formula & system & method & internuclear separation of the reacting Co–O bond in the first reactant [Å] & Mayer bond index for the Co-O bond that reacts in the first reactant & Hirshfeld charge of Co in the first reactant [e] & Si-Si bond length (reacting bond, second reactant) [Å] & MBO(Si–Si) for the reacting bond in the second reactant & reaction-site Si charge in the second reactant from Hirshfeld population analysis [e] \\
\hline
gas-phase silylation Co(acac)2 + Si2H6 → Co(SiH3)(acac) + SiH3OC(CH3)(CHC(CH3)(O)) & acac: acetylacetonate & ωB97X-D3(BJ) & 1.95 & 0.97 & 0.43 & 2.33 & 0.95 & 0.2 \\